DFT results

Compound & Symmetry & Case & Theory & Remark & Result & expt. \\
\hline
BaC₂ & No. 15 & - & DFT-HSE06 & - & mass per unit volume 3.823 g/cm^3; nearest-neighbor distance averaged over all atoms 1.823 Å; length of lattice vector a 7.743 Å; b lattice parameter 4.615 Å; unit cell dimension c 8.494 Å; conventional unit cell angle β 112.5 ° & BaC2 (I4/mmm): density 3.9 g/cm³ (X-ray density) \\
CsIO₃ & No. 160 & - & DFT-HSE06 & doubtful: two programs disagree under PBEsol & nearest-neighbor distance averaged over all atoms 2.084 Å & - \\
ordered Zr₀.₇₅Ti₀.₂₅Se₀.₅Te₁.₅ & No. 10 & +1% biaxial strain in the (001) plane & r2SCAN+D3(BJ) & without LO-TO splitting & highest Γ-point phonon frequency 242 cm^-1 & - \\
TiAuB & No. 63 & - & optB88-vdW & - & DOS near EF (about ±0.2 eV) 0.384 states/eV per atom & - \\